First-principles data

a C dangling bond (backed by three Si) near the interface of SiO2 on the polar faces of 4H-SiC (model 4), 0.8 Å into the 4H-SiC from interface 2, the C face, (000-1), of 4H-SiC against SiO2, total charge 0, reaction: C• + H2 → C-H + H
functional: HISS
remark: one path at one site in one model; the reactants have a lower arrangement; the products have a lower arrangement; the same calculation in HSE06 missed its lab check
reaction energy, ΔE: -0.32 eV

normal As–As bond in the vicinity of the In$_{0.5}$Ga$_{0.5}$As(001)/Al$_{2}$O$_{3}$ interface (In$_{0.5}$Ga$_{0.5}$As with As termination), 1.2 Å into the In0.5Ga0.5As from interface 1, the upper As-terminated (001) face of In0.5Ga0.5As against Al2O3, total charge 0, reaction: among the atoms of As-As + H2, a step that breaks As-As and H-H and forms As-H and As-H
functional: r²SCAN+rVV10
remark: one path at one site in one model; not checked against measurements
reaction energy, ΔE: 0.34 eV